DFT results

[HSE06 on r²SCAN geometries] BP (F-43m) at 3.12% Mg occupancy of the B site (1.3×10²¹ Mg atoms per cm³), periodic dopants in the neutral charge state, lattice vectors of the r2SCAN-relaxed undoped host, spin-orbit effects omitted (remark: not checked against measurements; its carriers are neither clearly free nor bound; the valence band edge is ill-defined): theoretical mean energy of the impurity band in the gap (above the valence band edge) = 0.11 eV, theoretical bottom of the impurity band in the gap (above the valence band edge) = -0.13 eV, theoretical top of the impurity band in the gap (above the valence band edge) = 0.38 eV, filling of the impurity band in the gap = 75 %, share on Mg of the impurity band in the gap = 4 %, share on Mg's neighbors of the impurity band in the gap = 31 %
[r2SCAN] BP (space group F-43m) doped with 6.7×10²⁰ cm⁻³ Mg occupying 1.56% of the B sublattice, periodic dopants in the neutral charge state, lattice vectors of the r2SCAN-relaxed undoped host, spin-orbit effects omitted (remark: not checked against measurements; its carriers are neither clearly free nor bound; the valence band edge is ill-defined): theoretical mean energy of the impurity band in the gap (above the valence band edge) = 0.10 eV, theoretical bottom of the impurity band in the gap (above the valence band edge) = -0.01 eV, theoretical top of the impurity band in the gap (above the valence band edge) = 0.26 eV, filling of the impurity band in the gap = 63 %, share on Mg of the impurity band in the gap = 3 %, share on Mg's neighbors of the impurity band in the gap = 27 %
[LAK on r²SCAN geometries] antimony-doped α-Ga2O3 (R-3c), 6.25% Ga-site substitution, 2.6×10²¹ cm⁻³, periodic dopants in the neutral charge state, lattice vectors of the r2SCAN-relaxed undoped host, spin-orbit effects omitted (remark: not checked against measurements): theoretical mean energy of the impurity band in the gap (above the valence band edge) = 2.83 eV, theoretical bottom of the impurity band in the gap (above the valence band edge) = 2.39 eV, theoretical top of the impurity band in the gap (above the valence band edge) = 2.91 eV, filling of the impurity band in the gap = 100 %, share on Sb of the impurity band in the gap = 36 %, share on Sb's neighbors of the impurity band in the gap = 52 %
[TASK on r²SCAN geometries] Si (Fd-3m) with O on 1.56% of the Si sites (7.7×10²⁰ cm⁻³), periodic array of neutral dopants, at the undoped r2SCAN lattice, site symmetry mm2, no spin-orbit coupling (remark: not checked against measurements): theoretical mean energy of the impurity band in the gap (above the valence band edge) = 0.76 eV, theoretical bottom of the impurity band in the gap (above the valence band edge) = 0.56 eV, theoretical top of the impurity band in the gap (above the valence band edge) = 0.98 eV, filling of the impurity band in the gap = 0.0 %, share on O of the impurity band in the gap = 2 %, share on O's neighbors of the impurity band in the gap = 49 %